ε-HfH2 (space group I4/mmm), -0.8% biaxial strain in the (001) plane by r²SCAN -> resistivity–mean free path product in the basal plane 19.09 10⁻¹⁶ Ω m², ρ0λ along c 17.85 10⁻¹⁶ Ω m², elastic strain energy 0.805 meV atom⁻¹, direction-averaged in-plane stress σip (positive for tension) -1.710 GPa